{"compound": "zinc-blende ZnS", "space_group": "F-43m, no. 216", "system": "Pd_{Zn} center, site fraction 1/16", "method": "MS0", "net μ_spin per cell [μB]": 2, "maximum local spin moment [μB]": 0.956}
{"compound": "TiC2O6", "space_group": "P21/c, no. 14", "method": "GW (G0W0 from r²SCAN)", "computed max. energy gap near E_F [eV]": 4.010, "computed HOMO-LUMO energy gap ΔE_HL [eV]": 4.010}